First-principles data

Compound  Case  Theory  Remark  Segregation energy from a substitutional site in bulk Ru (negative if bound) (most stable site) [eV]
Ta solute at the (11-22)[1-100] symmetrical tilt grain boundary in hcp Ru  area per solute atom of 0.95 nm²  RPBE  the same calculation in r2SCAN missed its lab check  -0.33